At the PET-MAD-S 1.6 (machine-learned potential) level, Hf3Ru2Ti5 (P1) shows a bulk modulus B0 of 130 GPa.

At the HSE level, the Ge3LaPt(100) surface (P2/m) (film 17.0 angstroms in thickness) shows an electron work function of 4.1 eV.

According to N12, Sn on the In site (Sn(In)) in CuIn (P63/mmc) (site fraction 1/12) (remark: doubtful: it includes the strain energy of another functional's geometry) has a substitution energy of -0.1 eV.

At the PBEsol+SOC level, Ta on the Zn site (Ta(Zn)) (site 3 of 3) in 6H-SZn (site fraction 1/18) (remark: doubtful: the moment doesn't fit the electron count, so bands are partly filled on this k-mesh) shows a net spin magnetization integrated over the cell of 1.509 μB, a largest local spin magnetic moment μ_spin of 0.821 μB and a max. abs. orbital moment on a single atom of 0.087 μB.

According to HSEsol, a sheet of MnTa2S6 (C2/m) (2 layers) (remark: doubtful: this k-mesh is coarse for a metal) has an electron work function of 5.5 eV.

According to GGA-PBEsol, Hf5TiCo4Li6 (Amm2) has a ΔHf of 0.0 eV/atom.

At the r2SCAN+rVV10 level, Co substituting for Ni in Ba6NiCu (P-31c) (1 in 4) shows an average DOS within approximately ±0.4 eV of the Fermi level of 0.926 states/eV per atom.

At the r²SCAN level, Cl6Rb2Re (Fm-3m) (remark: not the ground state) shows a mean atomic volume of 28 Å3/atom.